Relaxed structures from a DFT study of an O vacancy near the interface of amorphous SiO2 on β-Ga2O3(-201)

They can include metastable forms and reference structures, such as a clean host or a free molecule. Learned potentials proposed many of the starting structures, and made any amorphous part.

A reaction's end (Ga60H2O155Si33, charge +2), relaxed in r2SCAN:
250
Lattice="10.5862 0 0 0.3246 10.5813 0 0 0 27.0751" pbc="T T T"
Ga 4.109 6.837 0.311
Ga 8.012 0.603 0.362
Ga 10.287 2.897 0.613
Ga 1.78 4.769 0.673
O 9.798 1.117 0.833
O 3.529 5.171 0.869
O 5.839 7.178 0.892
O 8.073 9.403 0.881
O 8.991 6.546 1.039
O 1.435 3.049 1.145
O 2.076 0.347 1.223
O 10.778 8.896 1.25
Ga 6.397 8.846 1.277
O 6.968 1.646 1.412
O 3.049 8.009 1.377
O 4.133 2.39 1.47
O 6.317 4.487 1.451
O 5.156 10.117 1.497
O 9.1 3.86 1.569
O 0.858 5.979 1.685
Ga 4.581 4.096 2.206
Ga 9.055 8.464 2.25
Ga 0.172 0.091 2.261
Ga 5.336 1.219 2.312
Ga 7.466 3.247 2.284
Ga 6.608 6.117 2.314
Ga 2.494 2.104 2.403
Ga 1.488 7.558 2.408
Ga 3.543 9.618 2.385
Ga 9.718 5.463 2.511
O 7.222 8.006 2.96
O 0.813 1.521 3.328
O 1.726 9.321 3.314
O 9.546 10.059 3.256
O 3.515 0.746 3.443
O 5.808 2.883 3.444
O 3.013 3.674 3.421
O 7.983 5.325 3.437
O 5.111 5.685 3.391
O 10.067 7.294 3.401
O 6.372 0.122 3.638
O 8.541 2.301 3.67
O 0.138 4.401 3.748
O 4.544 8.56 3.671
O 2.324 6.556 3.793
Ga 8.05 0.614 4.138
Ga 10.249 2.691 4.175
Ga 1.862 4.828 4.203
Ga 4.059 6.885 4.227
Ga 6.214 9.052 4.22
Ga 5.628 3.084 5.238
Ga 1.574 9.421 5.189
Ga 3.453 0.936 5.274
Ga 7.809 5.219 5.265
Ga 9.97 7.312 5.255
O 5.118 1.426 5.889
O 7.302 3.567 5.89
O 9.479 5.662 5.917
O 1.043 7.789 5.869
O 3.232 9.856 5.851
O 0.094 0.028 6.01
O 7.918 0.715 6.039
O 6.623 6.409 6.022
O 8.768 8.505 5.984
O 2.303 2.134 6.075
O 10.126 2.809 6.067
O 4.482 4.251 6.081
O 1.704 4.917 6.083
O 3.879 7.038 6.085
O 6.049 9.171 6.057
Ga 0.746 1.548 7.043
Ga 8.343 2.452 7.039
Ga 2.111 6.674 7.041
Ga 9.433 10.028 6.993
Ga 6.133 0.36 7.088
Ga 2.934 3.665 7.073
Ga 10.549 4.543 7.078
Ga 5.084 5.8 7.058
Ga 7.237 7.926 7.053
Ga 4.263 8.807 7.072
O 9.534 1.204 8.061
O 1.154 3.304 8.13
O 3.299 5.414 8.076
O 0.581 6.075 8.136
O 5.482 7.569 8.063
O 2.724 8.196 8.113
O 7.652 9.67 8.053
O 4.895 10.348 8.112
O 6.827 1.871 8.19
O 8.997 3.933 8.183
O 6.108 4.758 8.343
O 8.266 6.853 8.319
O 10.419 8.977 8.293
O 1.719 0.51 8.352
O 3.944 2.63 8.404
Ga 7.814 5.16 8.839
Ga 9.979 7.277 8.811
Ga 1.548 9.394 8.839
Ga 5.637 3.079 8.918
Ga 3.419 0.941 8.958
Ga 9.365 1.329 9.869
Ga 3.096 5.565 9.889
Ga 5.26 7.753 9.885
Ga 7.443 9.795 9.881
Ga 1.05 3.39 9.973
O 4.776 6.058 10.412
O 6.974 8.108 10.458
O 9.108 10.294 10.479
O 0.372 1.822 10.624
O 2.682 3.921 10.625
O 5.929 0.325 10.71
O 2.046 6.829 10.707
O 9.83 7.311 10.7
O 4.173 8.963 10.668
O 1.316 9.464 10.697
O 3.137 1.173 10.791
O 5.691 3.296 10.835
O 10.482 4.622 10.832
O 7.725 5.206 10.76
O 8.286 2.331 11.233
Ga 0.576 6.218 11.648
Ga 7.993 7.017 11.586
Ga 10.225 9.179 11.602
Ga 8.95 4.134 11.741
Ga 5.611 5.024 11.673
Ga 2.699 8.391 11.726
Ga 6.41 1.741 11.785
Ga 1.484 0.697 11.891
Ga 4.641 10.45 11.935
Ga 3.534 2.81 12.025
O 8.687 8.604 12.531
O 10.38 0.176 12.664
O 4.811 1.607 12.738
O 6.382 6.393 12.653
O 2.943 10.013 12.702
O 0.734 7.866 12.82
Ga 9.124 1.428 12.859
O 1.914 2.323 12.934
O 4.246 4.418 12.883
O 1.446 5.167 12.986
O 8.921 5.891 13.001
O 3.665 7.268 12.956
O 5.71 9.362 13.153
O 7.464 0.785 13.266
O 9.625 3.165 13.269
Ga 7.477 9.54 13.5
Ga 3.105 5.696 13.629
Ga 0.814 3.566 13.709
H 6.837 3.824 13.681
Ga 5.379 7.624 13.694
Si 8.476 6.668 14.38
O 7.361 7.824 14.541
Si 0.62 7.904 14.452
O 0.91 9.396 14.936
O 1.697 6.844 15.042
O 9.817 7.262 15.049
Si 6.912 3.801 15.143
O 0.655 4.235 15.409
O 7.926 5.244 15.409
O 4.795 7.208 15.367
O 7.653 2.485 15.648
O 9.214 0.308 15.656
O 3.096 5.116 15.736
O 5.495 4.024 15.836
Si 1.463 5.498 15.965
Si 0.471 10.4 16.121
O 1.084 1.129 16.333
H 8.315 5.215 16.311
Si 8.092 1.151 16.491
O 3.178 2.737 16.478
Si 4.056 4.071 16.592
Si 4.803 7.992 16.747
O 3.867 9.339 16.839
O 6.806 0.284 16.927
O 6.336 8.412 17.144
Si 2.059 1.953 17.359
O 0.85 5.965 17.352
O 0.498 9.478 17.43
O 8.894 1.646 17.784
O 4.182 7.086 17.955
Si 6.7 9.709 18.034
O 8.103 4.128 18.123
O 4.269 4.529 18.122
O 2.959 0.991 18.26
Si 3.762 10.046 18.316
O 1.242 2.932 18.357
O 9.052 6.409 18.642
O 6.386 6.025 18.752
Si 10.68 6.27 18.762
O 5.314 10.047 18.849
Si 8.421 2.713 18.889
Si 4.771 5.906 18.875
Si 0.949 9.177 18.962
O 7.962 9.458 19.018
Si 7.832 5.435 19.097
O 2.545 9.359 19.157
O 0.654 7.643 19.335
O 7.017 2.252 19.545
O 0.465 5.054 19.727
Si 0.58 3.445 19.765
O 10.508 10.11 19.812
O 9.668 2.839 19.893
Si 8.965 9.791 20.267
O 4.261 6.013 20.39
O 7.852 4.938 20.616
Si 6.881 1.576 21.036
O 8.041 0.468 21.055
O 1.391 3.083 21.08
O 5.421 0.924 21.217
O 9.079 8.562 21.309
O 3.264 10.33 21.71
Si 7.254 4.356 22.029
Si 4.356 5.638 21.987
O 7.277 2.738 22.081
Si 4.104 0.84 22.159
O 3.519 2.326 22.239
O 5.697 4.751 22.152
Si 2.313 3.369 22.38
O 2.997 4.833 22.364
O 0.863 8.824 22.535
Si 9.805 8.679 22.768
Si 2.142 9.81 22.829
O 4.503 6.916 22.961
O 8.241 4.95 23.143
O 1.175 0.613 23.333
O 9.245 10.038 23.47
O 4.599 0.478 23.65
O 9.305 7.368 23.576
O 1.424 3.135 23.737
O 3.066 9.212 24.008
Si 8.257 6.238 24.128
O 6.724 6.661 24.272
Si 0.88 1.758 24.409
Si 5.211 7.193 24.427
Si 4.4 9.915 24.648
O 9.883 1.634 24.732
O 5.502 8.766 24.751
Si 8.974 0.26 24.873
O 8.729 5.788 25.589
O 4.262 6.638 25.594
O 7.655 0.717 25.654
O 1.605 1.474 25.847
O 9.934 9.711 25.874
O 4.059 10.561 26.094
O 0.245 7.238 26.289
O 1.811 9.399 26.322
Si 2.239 0.209 26.658
O 0.146 4.637 26.694
Si 9.803 6.044 26.742
Si 0.378 8.793 26.667

A reaction's end (Ga60H2O155Si33, charge +2), relaxed in r2SCAN:
250
Lattice="10.5862 0 0 0.3246 10.5813 0 0 0 27.0751" pbc="T T T"
Ga 4.12 6.813 0.31
Ga 8.019 0.587 0.362
Ga 10.294 2.884 0.613
Ga 1.787 4.755 0.681
O 9.801 1.107 0.847
O 3.533 5.157 0.891
O 5.844 7.161 0.904
O 8.078 9.389 0.891
O 9.002 6.536 1.05
O 2.078 0.34 1.233
O 1.435 3.041 1.167
Ga 6.402 8.83 1.273
O 10.789 8.882 1.261
O 6.975 1.629 1.418
O 3.059 7.993 1.378
O 4.138 2.377 1.476
O 6.324 4.474 1.462
O 5.162 10.102 1.5
O 9.108 3.845 1.579
O 0.867 5.962 1.701
Ga 4.588 4.08 2.214
Ga 0.176 0.079 2.267
Ga 5.342 1.204 2.313
Ga 7.473 3.23 2.286
Ga 6.614 6.104 2.325
Ga 9.061 8.447 2.253
Ga 2.5 2.089 2.411
Ga 1.498 7.547 2.408
Ga 3.547 9.605 2.384
Ga 9.724 5.449 2.518
O 7.227 7.992 2.969
O 0.818 1.504 3.342
O 1.734 9.307 3.319
O 9.553 10.042 3.265
O 3.521 0.732 3.448
O 5.814 2.868 3.448
O 3.022 3.657 3.435
O 7.99 5.314 3.449
O 5.121 5.669 3.408
O 10.07 7.279 3.41
O 6.374 0.111 3.646
O 8.541 2.288 3.681
O 4.546 8.55 3.678
O 0.138 4.391 3.765
O 2.33 6.547 3.801
Ga 8.055 0.597 4.14
Ga 10.252 2.678 4.177
Ga 1.868 4.817 4.2
Ga 4.065 6.875 4.228
Ga 6.217 9.04 4.221
Ga 5.631 3.067 5.24
Ga 1.574 9.413 5.191
Ga 3.452 0.926 5.276
Ga 7.812 5.204 5.273
Ga 9.973 7.299 5.258
O 5.117 1.412 5.897
O 7.3 3.554 5.903
O 9.477 5.655 5.938
O 1.046 7.78 5.875
O 3.231 9.846 5.858
O 0.092 0.02 6.012
O 7.918 0.691 6.044
O 6.632 6.392 6.044
O 8.774 8.485 6.006
O 2.296 2.124 6.074
O 10.12 2.802 6.073
O 4.489 4.237 6.089
O 1.71 4.908 6.083
O 3.889 7.03 6.09
O 6.053 9.156 6.063
Ga 0.74 1.539 7.046
Ga 8.347 2.436 7.04
Ga 2.12 6.663 7.034
Ga 9.436 10.019 7.002
Ga 6.135 0.335 7.088
Ga 2.93 3.655 7.067
Ga 10.551 4.528 7.078
Ga 5.087 5.786 7.062
Ga 7.241 7.912 7.067
Ga 4.264 8.797 7.074
O 9.532 1.199 8.068
O 1.145 3.299 8.129
O 3.309 5.409 8.078
O 0.596 6.056 8.138
O 5.49 7.561 8.077
O 2.728 8.184 8.119
O 7.646 9.641 8.075
O 4.893 10.336 8.118
O 6.833 1.845 8.181
O 8.99 3.922 8.206
O 1.716 0.499 8.346
O 10.428 8.967 8.289
O 3.934 2.617 8.389
O 6.099 4.747 8.364
O 8.261 6.844 8.362
Ga 9.995 7.264 8.78
Ga 1.553 9.385 8.841
Ga 3.41 0.933 8.948
Ga 5.635 3.045 8.879
Ga 7.804 5.144 8.863
Ga 9.348 1.355 9.881
Ga 3.088 5.567 9.885
Ga 5.258 7.758 9.889
Ga 7.454 9.77 9.908
Ga 1.018 3.41 9.973
O 4.766 6.072 10.438
O 6.96 8.081 10.537
O 9.122 10.3 10.46
O 0.366 1.832 10.618
O 2.661 3.923 10.608
O 5.938 0.306 10.717
O 2.056 6.833 10.713
O 9.88 7.316 10.67
O 4.167 8.956 10.676
O 1.327 9.477 10.698
O 3.127 1.17 10.781
O 5.687 3.232 10.784
O 10.442 4.64 10.846
O 7.656 5.227 10.807
O 8.279 2.343 11.266
Ga 8.16 7.057 11.525
Ga 5.582 4.925 11.579
Ga 10.253 9.228 11.612
Ga 0.6 6.213 11.665
Ga 2.689 8.393 11.745
Ga 6.419 1.716 11.81
Ga 8.927 4.154 11.799
Ga 1.48 0.708 11.891
Ga 4.634 10.457 11.917
Ga 3.511 2.788 12.017
O 8.708 8.648 12.484
O 10.383 0.206 12.671
O 4.801 1.596 12.723
O 2.943 10.019 12.703
O 4.224 4.387 12.828
O 6.186 6.252 12.81
O 0.735 7.871 12.822
Ga 9.117 1.443 12.921
O 1.905 2.317 12.932
O 1.453 5.155 12.988
O 8.861 5.949 12.97
O 3.638 7.274 12.997
O 5.709 9.379 13.134
O 7.463 0.764 13.278
O 9.633 3.179 13.295
H 6.523 5.724 13.547
Ga 7.49 9.515 13.506
Ga 3.119 5.663 13.641
Ga 0.824 3.56 13.737
H 6.827 3.694 13.702
Ga 5.267 7.747 13.801
Si 8.444 6.611 14.475
O 7.337 7.822 14.468
Si 0.603 7.908 14.464
O 0.909 9.4 14.94
O 1.673 6.842 15.049
O 9.794 7.287 15.04
Si 7.003 3.879 15.186
O 7.801 5.316 15.268
O 0.689 4.22 15.427
O 4.771 7.242 15.444
O 9.244 0.342 15.656
O 7.725 2.534 15.685
O 3.124 5.124 15.679
O 5.523 4.008 15.818
Si 1.481 5.496 15.976
Si 0.491 10.412 16.132
O 1.122 1.129 16.336
Si 8.135 1.195 16.515
O 3.182 2.768 16.468
Si 4.095 4.082 16.563
Si 4.816 8.031 16.826
O 6.845 0.323 16.946
O 3.874 9.373 16.88
O 6.356 8.461 17.157
Si 2.079 1.978 17.363
O 0.909 5.946 17.381
O 0.516 9.491 17.441
O 8.954 1.623 17.823
O 4.212 7.132 18.036
O 4.27 4.567 18.09
Si 6.728 9.755 18.053
O 8.145 4.086 18.178
O 2.996 1.042 18.276
O 1.247 2.942 18.359
Si 3.78 10.094 18.352
O 6.418 6.011 18.738
O 9.092 6.404 18.69
Si 10.714 6.26 18.782
Si 8.472 2.689 18.931
Si 4.81 5.902 18.888
O 5.338 10.088 18.87
Si 0.967 9.185 18.974
O 7.976 9.475 19.042
Si 7.867 5.414 19.088
O 2.556 9.413 19.185
O 0.704 7.642 19.33
O 7.066 2.199 19.57
Si 0.615 3.441 19.785
O 0.505 5.051 19.76
O 10.521 10.101 19.834
O 9.713 2.817 19.948
Si 8.981 9.779 20.293
O 4.308 5.969 20.41
O 7.844 4.948 20.629
O 8.054 0.432 21.118
Si 6.911 1.559 21.066
O 1.465 3.063 21.076
O 5.436 0.936 21.241
O 9.107 8.537 21.321
O 3.288 10.332 21.741
Si 7.277 4.349 22.037
Si 4.386 5.618 22.011
O 7.31 2.73 22.098
Si 4.136 0.829 22.198
O 5.719 4.728 22.209
O 3.543 2.308 22.339
Si 2.339 3.359 22.405
O 3.023 4.822 22.395
O 0.891 8.811 22.549
Si 9.833 8.656 22.776
Si 2.164 9.8 22.848
O 4.527 6.908 22.977
O 8.268 4.937 23.156
O 1.189 0.594 23.367
O 9.269 10.009 23.487
O 9.343 7.348 23.594
O 4.662 0.42 23.667
O 1.409 3.133 23.741
O 3.086 9.196 24.028
Si 8.281 6.226 24.133
O 6.753 6.669 24.276
Si 0.877 1.756 24.418
Si 5.23 7.165 24.447
O 9.88 1.622 24.741
Si 4.417 9.894 24.676
O 5.494 8.729 24.843
Si 8.979 0.243 24.879
O 8.737 5.778 25.602
O 4.285 6.568 25.601
O 7.656 0.698 25.658
O 1.59 1.485 25.87
O 9.935 9.705 25.9
O 3.732 0 26.101
O 0.26 7.228 26.303
O 1.816 9.399 26.33
Si 2.237 0.215 26.664
O 0.156 4.626 26.705
Si 9.813 6.035 26.749
Si 0.387 8.784 26.676

A reaction's end (Ga60H2O155Si33, charge +2), relaxed in r2SCAN:
250
Lattice="10.5862 0 0 0.3246 10.5813 0 0 0 27.0751" pbc="T T T"
Ga 8.008 0.598 0.367
Ga 4.099 6.84 0.366
Ga 10.288 2.886 0.617
Ga 1.78 4.76 0.685
O 9.798 1.105 0.826
O 3.527 5.163 0.887
O 5.839 7.175 0.913
O 8.067 9.397 0.88
O 8.982 6.518 1.013
O 1.436 3.037 1.146
O 2.065 0.342 1.23
O 10.765 8.89 1.248
Ga 6.394 8.844 1.301
O 6.96 1.638 1.411
O 3.033 8.013 1.398
O 4.127 2.38 1.476
O 6.314 4.477 1.455
O 5.147 10.111 1.504
O 9.095 3.847 1.563
O 0.852 5.978 1.68
Ga 4.58 4.084 2.217
Ga 0.17 0.088 2.266
Ga 5.331 1.211 2.319
Ga 7.463 3.237 2.285
Ga 6.608 6.105 2.321
Ga 9.05 8.473 2.26
Ga 2.49 2.098 2.414
Ga 1.471 7.553 2.425
Ga 3.537 9.614 2.406
Ga 9.711 5.455 2.499
O 7.228 8.004 2.969
O 0.806 1.519 3.33
O 1.715 9.319 3.322
O 9.543 10.061 3.259
O 5.804 2.873 3.446
O 3.009 3.667 3.427
O 7.984 5.32 3.437
O 5.107 5.677 3.393
O 10.064 7.29 3.394
O 3.508 0.738 3.452
O 6.372 0.111 3.636
O 8.536 2.293 3.666
O 0.134 4.394 3.737
O 4.549 8.549 3.674
O 2.323 6.546 3.792
Ga 8.045 0.611 4.149
Ga 10.242 2.689 4.18
Ga 1.856 4.82 4.206
Ga 4.058 6.876 4.232
Ga 6.216 9.044 4.233
Ga 5.626 3.072 5.243
Ga 1.565 9.42 5.199
Ga 3.45 0.927 5.285
Ga 7.805 5.21 5.268
Ga 9.961 7.306 5.253
O 5.119 1.412 5.888
O 7.3 3.555 5.886
O 9.478 5.653 5.909
O 1.037 7.78 5.862
O 3.228 9.843 5.852
O 0.083 0.025 6.017
O 7.913 0.707 6.045
O 6.617 6.402 6.014
O 8.76 8.498 5.982
O 2.292 2.127 6.07
O 10.117 2.804 6.068
O 4.479 4.244 6.074
O 1.695 4.91 6.081
O 3.876 7.032 6.086
O 6.048 9.163 6.065
Ga 0.735 1.547 7.05
Ga 8.336 2.447 7.049
Ga 2.104 6.667 7.036
Ga 9.422 10.022 7.003
Ga 6.13 0.348 7.099
Ga 2.928 3.656 7.066
Ga 10.539 4.538 7.083
Ga 5.085 5.789 7.059
Ga 7.232 7.913 7.06
Ga 4.26 8.796 7.078
O 9.527 1.204 8.075
O 1.144 3.297 8.126
O 3.298 5.405 8.059
O 0.577 6.071 8.136
O 5.481 7.558 8.064
O 2.715 8.187 8.11
O 7.653 9.656 8.063
O 4.889 10.341 8.106
O 6.821 1.861 8.189
O 8.988 3.928 8.182
O 1.714 0.502 8.346
O 6.11 4.744 8.343
O 8.261 6.828 8.31
O 10.412 8.963 8.285
O 3.937 2.619 8.386
Ga 9.965 7.268 8.808
Ga 1.538 9.387 8.828
Ga 3.415 0.931 8.949
Ga 5.628 3.064 8.914
Ga 7.81 5.145 8.872
Ga 9.363 1.334 9.889
Ga 3.101 5.549 9.867
Ga 5.278 7.737 9.893
Ga 7.472 9.76 9.904
Ga 1.029 3.391 9.971
O 4.777 6.04 10.396
O 6.996 8.069 10.456
O 9.134 10.286 10.479
O 0.381 1.813 10.626
O 2.672 3.912 10.601
O 4.192 8.969 10.645
O 5.964 0.296 10.732
O 2.062 6.801 10.716
O 9.819 7.303 10.694
O 1.32 9.449 10.686
O 3.159 1.166 10.777
O 5.664 3.257 10.825
O 10.43 4.613 10.794
O 7.697 5.175 10.792
O 8.289 2.318 11.287
Ga 5.662 5.006 11.629
Ga 0.538 6.214 11.595
Ga 10.238 9.176 11.62
Ga 7.982 7.01 11.665
Ga 2.705 8.412 11.69
Ga 6.443 1.712 11.808
Ga 8.957 4.146 11.82
Ga 1.504 0.701 11.887
Ga 4.679 10.424 11.949
Ga 3.574 2.78 11.968
O 8.694 8.61 12.512
O 6.362 6.39 12.633
O 10.411 0.164 12.68
O 4.834 1.585 12.736
O 2.962 10.014 12.687
O 4.234 4.419 12.831
O 0.76 7.841 12.809
Ga 9.141 1.404 12.907
O 1.964 2.304 12.91
O 1.381 5.126 12.907
O 3.695 7.313 12.906
O 8.898 5.844 13.043
O 5.741 9.337 13.173
O 7.495 0.746 13.338
O 9.676 3.132 13.302
Ga 3.044 5.725 13.35
H 6.285 3.474 13.622
H 7.011 3.657 13.554
Ga 7.51 9.49 13.556
Ga 0.867 3.52 13.714
Ga 5.407 7.596 13.711
Si 0.674 7.819 14.446
Si 8.486 6.535 14.524
O 7.413 7.77 14.551
O 1.798 6.724 14.949
O 9.88 7.204 15.041
O 0.98 9.308 14.969
O 0.896 4.139 15.424
O 4.78 7.232 15.368
O 7.978 5.294 15.524
O 9.333 0.367 15.648
O 7.761 2.576 15.81
Si 1.615 5.451 15.997
O 3.214 5.145 16.11
Si 0.591 10.408 16.083
O 1.226 1.136 16.251
O 5.69 4.115 16.286
Si 7.295 4.052 16.28
Si 8.178 1.143 16.492
O 3.39 2.696 16.649
Si 4.799 7.993 16.749
O 6.89 0.255 16.889
Si 4.165 4.085 16.878
O 3.866 9.343 16.866
O 6.336 8.412 17.148
O 0.828 6.012 17.269
Si 2.137 1.94 17.356
O 0.587 9.585 17.453
O 8.92 1.58 17.861
O 7.865 4.074 17.959
O 4.181 7.09 17.968
Si 6.729 9.712 18.012
O 1.257 2.927 18.309
O 2.876 0.933 18.352
O 4.29 4.513 18.442
Si 3.772 10.02 18.353
O 9.087 6.254 18.623
Si 10.728 6.268 18.701
O 6.379 6.122 18.781
O 5.349 10.086 18.831
Si 8.387 2.668 18.892
Si 4.753 5.987 18.978
Si 0.986 9.198 18.971
O 7.987 9.46 19.01
Si 7.782 5.459 19.072
O 2.589 9.271 19.205
O 0.572 7.678 19.28
O 6.987 2.26 19.557
Si 0.632 3.496 19.702
O 0.646 5.106 19.679
O 9.643 3.063 19.776
O 10.547 10.126 19.837
Si 8.995 9.801 20.254
O 7.786 4.818 20.522
O 4.279 6.223 20.483
O 8.084 0.508 21.016
Si 6.872 1.558 21.054
O 1.339 3.063 21.058
O 5.437 0.871 21.248
O 9.074 8.581 21.307
O 3.266 10.301 21.716
Si 7.214 4.347 22.001
Si 4.331 5.673 22.023
O 7.248 2.732 22.092
O 5.667 4.76 22.119
Si 4.09 0.824 22.16
O 3.51 2.315 22.158
Si 2.301 3.352 22.338
O 2.978 4.821 22.308
O 0.856 8.814 22.545
Si 9.795 8.694 22.771
Si 2.14 9.793 22.839
O 4.475 6.896 23.048
O 8.217 5.008 23.054
O 1.177 0.604 23.325
O 9.239 10.06 23.46
O 9.277 7.391 23.577
O 4.553 0.507 23.671
O 1.441 3.118 23.711
O 3.062 9.204 24.021
Si 8.248 6.242 24.118
O 6.715 6.643 24.323
Si 0.892 1.75 24.404
Si 5.211 7.2 24.486
O 9.894 1.635 24.729
O 5.513 8.783 24.743
Si 4.391 9.917 24.661
Si 8.977 0.266 24.876
O 8.764 5.736 25.542
O 7.661 0.728 25.655
O 4.255 6.673 25.651
O 1.618 1.467 25.839
O 9.93 9.7 25.86
O 4.055 10.544 26.114
O 0.233 7.232 26.276
O 1.799 9.396 26.326
Si 2.233 0.2 26.669
O 0.157 4.622 26.691
Si 9.805 6.023 26.726
Si 0.366 8.784 26.667
